r²SCAN run on amorphous InGaZnO4 of low density (5.24 g/cm³), O atom (bonded to 1 In, 1 Ga and 1 Zn at 1.84 to 2.08 Å) (the lower in coupling of 2 such), defect-free, quenched sample 5 (remark: such values missed their lab check; a learned potential made the glass; the sign means little, as η is near 1) finished: C_Q(¹⁷O) = -4.70 MHz, ηQ = 0.99